According to ωB97M-V//r²SCAN+rVV10, the reaction Hf* + 4 F* + 4 SiH4(g) → Hf vacancy + HfH4(g) + 4 SiH3F(g) at a top Hf atom (originally bonded to 6 F) on HfF4(100) (1.52 nm² cell) (remark: r2SCAN+rVV10 missed its lab check on which materials etch) has an overall reaction energy per removed atom of 8.28 eV.
According to ωB97M-V//r²SCAN+rVV10, the reaction Al* + 3 F* + 2 Ga(NMe2)3(g) → Al vacancy + AlF(NMe2)2(g) + 2 GaF(NMe2)2(g) at a top Al atom (originally bonded to 5 F) on AlF₃ (amorphous) (lateral cell area of 1.39 nm²) (remark: r2SCAN+rVV10 missed its lab check on which materials etch; one site of one small amorphous model) has an overall reaction energy per removed atom of 4.76 eV.
At the HSE06-D3(BJ)//r²SCAN+rVV10 level, the reaction Al* + 3 F* + 2 C2H6(g) → Al vacancy + AlF(C2H5)2(g) + 2 HF(g) at a top Al atom (originally bonded to 3 F and 3 O) on fluorine-passivated α-Al₂O₃(0001) with 10.2 fluorine atoms per nm² (on a reconstructed surface, cell area 1.37 nm²) (remark: r2SCAN+rVV10 missed its lab check on which materials etch; the starting site has a lower form; the surface has many rebuilt forms, and lower ones may exist) shows an overall reaction energy per removed atom of 8.28 eV.